Calculated properties

Calculations on HfMo₃C₂N₂ (C2/m) with PET-OMat-S (machine-learned potential) yield an incompressibility of 281 GPa.
With HSE, we obtain for ZnGaAlSe₃Te (P1) a computed bandgap of 2.53 eV.
Calculations on YAgSeTe (R-3m) with HSE yield a computed bandgap of 2.27 eV.
With GGA-PBEsol, we obtain for Y₃Sc₃C₂ (C2/m) (C2/m order with 61% unlike pairs) (remark: without LO-TO splitting) a highest-frequency Γ mode without LO–TO splitting of 463 cm^-1.
Calculations on IrCoCu₂Al₆ (P-3m1) (P-3m1 order with 33% unlike pairs) with r2SCAN-L (remark: doubtful: it includes the strain energy of another functional's geometry) yield a configurational energy (P3m1 ordering taken as zero) of 0.198 meV/atom.
With GLLB-SC, we obtain for BeZn₃Se₄ (P-43m) (-1.5% uniaxial strain along [001]) an orientationally averaged effective hole mass (harmonic average) of 0.454 m0.
With r²SCAN, we obtain for In₃NAsSb (Cm) (Cm order with 56% unlike pairs) a computed bandgap of 0.00 eV.
Calculations on Pt4Si (P4/nmm) with HSE (remark: doubtful: it includes the strain energy of another functional's geometry) yield a formation energy from the elements of -0.57 eV atom⁻¹.